r²SCAN run on ScIn2F5 (space group C2/c) finished: electron effective mass m_n* (density of states) = 0.89 m0, effective density of states in the conduction band at 300 K = 2.1e+19 cm^-3, CB1–CB2 separation = 0.65 eV, hole eff. mass = 0.79 m0, DOS effective mass m*_DOS (holes) = 1.7 m0, valence band effective density of states N_v at 300 K = 5.8e+19 cm^-3